compound & system & theory & remark & result \\
\hline
amorphous In-Zn-O with In:Zn = 1:5 & Zn atom (bonded to 4 O; 3.93 Å from the defect) at interstitial H (charge -1; as H on metal; nearest metals Zn at 1.7 Å, Zn at 1.7 Å, Zn at 1.9 Å, Zn at 3.1 Å and Zn at 3.2 Å) & HSE06 on r2SCAN geometries & such values missed their lab check; a learned potential made the glass; usually not the lowest form at this charge & quadrupole coupling C_Q of ⁶⁷Zn 30.9 MHz \\
amorphous In-Ga-Zn oxide (In:Ga:Zn = 2:1:3) & Zn atom (bonded to 4 O; 3.81 Å from the defect) at two interstitial H from a split H2 (charge 0; as one H on metal and a hydroxyl; the metals nearest to either H are Zn at 1.7 Å, Zn at 1.8 Å, Zn at 2.2 Å, In at 2.6 Å and In at 2.8 Å) & DFT (r2SCAN) & such values missed their lab check; a learned potential made the glass & quadrupole coupling C_Q of ⁶⁷Zn 23.2 MHz; field-gradient asymmetry η 0.81 \\
amorphous mixed oxide of indium, gallium and zinc in the atomic proportions 1:4:1 & Zn atom (bonded to 5 O at 1.91 to 2.22 Å), defect-free, quenched sample 5 & r2SCAN with semicore states & such values missed their lab check; a learned potential made the glass & quadrupole coupling C_Q of ⁶⁷Zn -15.1 MHz \\
amorphous In-Zn-O with In:Zn = 1:3 & Zn atom (bonded to 4 O; 3.29 Å from the defect) at an O vacancy holding one H (charge +1; as H on metal; the missing O was bonded to 1 In and 3 Zn; nearest metals Zn at 2.0 Å, Zn at 2.1 Å, In at 2.4 Å, Zn at 2.8 Å and Zn at 3.4 Å) & DFT (r2SCAN) & such values missed their lab check; a learned potential made the glass & quadrupole coupling C_Q of ⁶⁷Zn 15.5 MHz; field-gradient asymmetry η 0.65 \\
amorphous Ga-Zn-O with Ga:Zn = 1:5 & Zn atom (bonded to 4 O; 3.83 Å from the defect) at interstitial H (charge -1; as H on metal; nearest metals Zn at 1.7 Å, Zn at 1.8 Å, Zn at 2.8 Å, Zn at 3.3 Å and Zn at 3.4 Å) & LAK on r2SCAN geometries & such values missed their lab check; a learned potential made the glass; usually not the lowest form at this charge; the sign means little, as η is near 1 & quadrupole coupling C_Q of ⁶⁷Zn 25.9 MHz \\
amorphous In-Zn oxide (In:Zn = 2:1) & Zn atom (bonded to 4 O at 1.92 to 2.07 Å), defect-free, quenched sample 8 & LAK on r2SCAN geometries & such values missed their lab check; a learned potential made the glass & quadrupole coupling C_Q of ⁶⁷Zn 18.4 MHz \\
amorphous mixed oxide of indium, gallium and zinc in the atomic proportions 3:2:1 & Zn atom (bonded to 3 O; to 4 O without the defect; 2.70 Å from the defect) at an O vacancy holding one H (charge -1; as H on metal; the missing O was bonded to 1 In, 1 Ga and 2 Zn; nearest metals Ga at 1.8 Å, Zn at 2.1 Å, In at 2.4 Å, Zn at 2.7 Å and Ga at 3.2 Å) & LAK on r2SCAN geometries & such values missed their lab check; a learned potential made the glass; it may ionize in a larger cell; metals trap two of the electrons, and in HSE06 such forms are almost never as stable as charge +1 & quadrupole coupling C_Q of ⁶⁷Zn 55.1 MHz \\
amorphous mixed oxide of indium, gallium and zinc in the atomic proportions 2:1:2 & Zn atom (bonded to 4 O; 3.69 Å from the defect) (the higher in coupling of 2 such) at an O vacancy (charge 0; the missing O was bonded to 1 In and 3 Zn; nearest metals Zn at 1.5 Å, In at 1.9 Å, Zn at 2.3 Å, Zn at 2.5 Å and Zn at 3.7 Å) & LAK on r2SCAN geometries & such values missed their lab check; a learned potential made the glass & quadrupole coupling C_Q of ⁶⁷Zn 12.1 MHz \\